{"compound": "Ti2Nb2CN3", "space_group": "C2/m, no. 12", "system": "oxygen dopant on a nitrogen site (O_N) (next to 3 Nb and 3 Ti), x_O = 16.7%", "method": "GGA-PBEsol", "density of states N(E) averaged over approximately EF ± 0.4 eV [states/eV per atom]": 0.388}
{"compound": "Ti2Rh", "space_group": "I4/mmm", "system": "Lu substituting for Ti, 1 in 18", "method": "SOGGA", "density of states N(E) averaged over approximately EF ± 0.4 eV [states/eV per atom]": 0.714}
{"compound": "Sr4ZnIn", "space_group": "P4/mmm, no. 123", "method": "HSEsol", "density of states N(E) averaged over approximately EF ± 0.4 eV [states/eV per atom]": 0.666}
{"compound": "TiPtS3O", "space_group": "Cm", "method": "r²SCAN", "density of states N(E) averaged over approximately EF ± 0.4 eV [states/eV per atom]": 0.382}
{"compound": "TiMoAlN", "space_group": "P-3m1, no. 164", "method": "r²SCAN", "density of states N(E) averaged over approximately EF ± 0.4 eV [states/eV per atom]": 0.599}
{"compound": "CrSnO2", "space_group": "P63/mmc", "system": "Cu substituting for Cr, 1 in 8", "method": "GGA-PBEsol", "remark": "doubtful: the run may have ended in a false, metastable or unconverged electronic or spin state", "density of states N(E) averaged over approximately EF ± 0.4 eV [states/eV per atom]": 0.346, "degree of spin polarisation around EF [%]": 58.31, "total spin magnetic moment of the cell [Bohr magnetons]": 19.62}
{"compound": "La5CoSn", "space_group": "P4/mmm, no. 123", "system": "neutral missing tin atom (v_Sn), calculated in a cell of 28 atoms", "method": "r²SCAN", "density of states N(E) averaged over approximately EF ± 0.4 eV [states/eV per atom]": 1.172}
{"compound": "B2 PdAl", "system": "manganese dopant on a palladium site (Mn_Pd), 1 of 16 replaced", "method": "r²SCAN", "density of states N(E) averaged over approximately EF ± 0.4 eV [states/eV per atom]": 0.347}
{"compound": "ordered TiSi0.75Ge0.25", "space_group": "P2/m, no. 10", "system": "neutral titanium antisite on the silicon site (Ti_Si) (site 3 of 3), calculated in a cell of 32 atoms", "method": "r²SCAN", "density of states N(E) averaged over approximately EF ± 0.4 eV [states/eV per atom]": 0.599}
{"compound": "RuNiCu9Al", "space_group": "P3m1, no. 156", "system": "neutral missing copper atom (v_Cu) (next to 3 Al, 10 Cu and 1 Ru), calculated in a cell of 36 atoms", "method": "GGA-PBEsol", "density of states N(E) averaged over approximately EF ± 0.4 eV [states/eV per atom]": 0.677}
{"compound": "Nb5BGe3", "space_group": "P6_3/mcm, no. 193", "system": "antimony dopant on a germanium site (Sb_Ge), x_Sb = 16.7%", "method": "GGA-PBEsol", "density of states N(E) averaged over approximately EF ± 0.4 eV [states/eV per atom]": 0.525}
{"compound": "YRuZn2", "space_group": "I4/mmm, no. 139", "method": "HSE12s", "density of states N(E) averaged over approximately EF ± 0.4 eV [states/eV per atom]": 0.266}
{"compound": "1T-niobium diselenide", "system": "zinc dopant on a niobium site (Zn_Nb), 1 of 9 replaced", "method": "GFN1-xTB (tight binding)", "remark": "doubtful: it relaxed to a cell whose proportions differ from the given one's by over 8%", "density of states N(E) averaged over approximately EF ± 0.4 eV [states/eV per atom]": 0.949}
{"compound": "δ′-dititanium nitride", "system": "vanadium dopant on a titanium site, x_V = 5%", "method": "v2-sregTM", "density of states N(E) averaged over approximately EF ± 0.4 eV [states/eV per atom]": 0.498}
{"compound": "SrCa2MgAu4", "space_group": "R-3m, no. 166", "system": "indium dopant on a magnesium site (In_Mg), 1 of 4 replaced", "method": "HSE", "density of states N(E) averaged over approximately EF ± 0.4 eV [states/eV per atom]": 0.415}
{"compound": "LaZnAl", "space_group": "Pnma, no. 62", "system": "neutral missing aluminum atom (v_Al), calculated in a cell of 24 atoms", "method": "r²SCAN", "density of states N(E) averaged over approximately EF ± 0.4 eV [states/eV per atom]": 0.571}
{"compound": "SrCuMnSe3", "space_group": "Cmcm, no. 63", "system": "neutral missing manganese atom (v_Mn), calculated in a cell of 36 atoms", "method": "GGA-PBEsol", "density of states N(E) averaged over approximately EF ± 0.4 eV [states/eV per atom]": 0.382, "degree of spin polarisation around EF [%]": 54.10, "total spin magnetic moment of the cell [Bohr magnetons]": 17.25, "highest spin magnetic moment among all atomic sites [Bohr magnetons]": 3.735}
{"compound": "AgCuAl2", "space_group": "P3m1, no. 156", "system": "indium dopant on an aluminum site (In_Al) (next to 3 Ag and 9 Al), 1 of 18 replaced", "method": "vdW-DF3-opt2", "density of states N(E) averaged over approximately EF ± 0.4 eV [states/eV per atom]": 0.305}
{"compound": "Hf4MoGe3", "space_group": "I4/mcm, no. 140", "method": "r2SCAN+SOC", "density of states N(E) averaged over approximately EF ± 0.4 eV [states/eV per atom]": 0.491}
{"compound": "Hf2ZrCo", "space_group": "Cmc2_1, no. 36", "method": "HSE12s", "density of states N(E) averaged over approximately EF ± 0.4 eV [states/eV per atom]": 0.853, "alloy formation enthalpy from the Cmcm parent compounds Zr3Co and Hf3Co [meV per atom]": -3.092}
{"compound": "Pt6Pd4Si5", "space_group": "C2, no. 5", "system": "nickel dopant on a platinum site (Ni_Pt) (site 5 of 6), 1 of 12 replaced", "method": "BEEF-vdW", "density of states N(E) averaged over approximately EF ± 0.4 eV [states/eV per atom]": 0.371}
{"compound": "Ag3Au5Sn", "space_group": "Imm2, no. 44", "method": "r2SCAN+SOC", "density of states N(E) averaged over approximately EF ± 0.4 eV [states/eV per atom]": 0.273, "alloy formation enthalpy from the I4/mmm parent compounds Ag8Sn and Au8Sn [meV per atom]": -56.61}
{"compound": "Al3C", "space_group": "R-3m", "method": "TASK", "density of states N(E) averaged over approximately EF ± 0.4 eV [states/eV per atom]": 0.211}
{"compound": "TiTaCu2Ge4", "space_group": "P4mm, no. 99", "system": "neutral missing germanium atom (v_Ge) (next to 4 Ge, 2 Ta and 2 Ti), calculated in a cell of 32 atoms", "method": "r²SCAN", "density of states N(E) averaged over approximately EF ± 0.4 eV [states/eV per atom]": 0.331}
{"compound": "Y4Rh3Au", "space_group": "P4/mmm, no. 123", "system": "neutral gold antisite on the rhodium site (Au_Rh) (site 1 of 2), calculated in a cell of 32 atoms", "method": "vdW-DF2", "density of states N(E) averaged over approximately EF ± 0.4 eV [states/eV per atom]": 0.588}
{"compound": "Ti6Co5Cu", "space_group": "Immm", "system": "Zn substituting for Co (site 2 of 3), 1 in 10", "method": "GGA-PBEsol", "remark": "doubtful: it relaxed to a cell whose proportions differ from the given one's by over 8%", "density of states N(E) averaged over approximately EF ± 0.4 eV [states/eV per atom]": 1.116, "degree of spin polarisation around EF [%]": 11.34, "total spin magnetic moment of the cell [Bohr magnetons]": 5.118, "highest spin magnetic moment among all atomic sites [Bohr magnetons]": 0.794}
{"compound": "LaY5Bi6", "space_group": "C2/m, no. 12", "method": "SOGGA", "density of states N(E) averaged over approximately EF ± 0.4 eV [states/eV per atom]": 0.184}
{"compound": "ordered W0.875Mo0.125N", "space_group": "P2, no. 3", "system": "neutral missing nitrogen atom (v_N) (site 3 of 3), calculated in a cell of 32 atoms", "method": "optB88-vdW", "density of states N(E) averaged over approximately EF ± 0.4 eV [states/eV per atom]": 0.465}
{"compound": "TiNb2Ge2", "space_group": "P4/mbm", "system": "neutral Nb vacancy, 30-atom cell", "method": "r2SCAN+rVV10", "density of states N(E) averaged over approximately EF ± 0.4 eV [states/eV per atom]": 0.443}
{"compound": "Ti3MnRh2", "space_group": "P4/mmm, no. 123", "system": "neutral missing titanium atom (v_Ti) (8-fold site), calculated in a cell of 24 atoms", "method": "HSE", "density of states N(E) averaged over approximately EF ± 0.4 eV [states/eV per atom]": 0.281}
{"compound": "6R-tantalum disulfide", "system": "sodium dopant on a tantalum site (Na_Ta) (site 2 of 2), 1 of 8 replaced", "method": "rVV10", "density of states N(E) averaged over approximately EF ± 0.4 eV [states/eV per atom]": 0.495}
{"compound": "Y3RhSi3", "space_group": "P-1, no. 2", "method": "optB88-vdW", "density of states N(E) averaged over approximately EF ± 0.4 eV [states/eV per atom]": 0.601}